r²SCAN+rVV10 gives the 121Sb Mössbauer resonance in monoclinic SbH3F8 (P2_1) a Sb isomer shift relative to InSb of 9.60 mm/s, a quadrupolar coupling constant at the Sb nucleus of -8.14 mm/s, a main component V_zz of the EFG tensor at Sb of 18.6 ×10²¹ V/m² and an antimony electric field gradient (EFG) asymmetry parameter of 0.17. r²SCAN+rVV10 predicts that the 121Sb Mössbauer resonance in tetragonal Eu4Sb2O (I4/mmm) has a Sb isomer shift relative to InSb of 1.68 mm/s, a quadrupolar coupling constant at the Sb nucleus of 2.01 mm/s, a main component V_zz of the EFG tensor at Sb of -4.58 ×10²¹ V/m² and an antimony electric field gradient (EFG) asymmetry parameter of 0.00.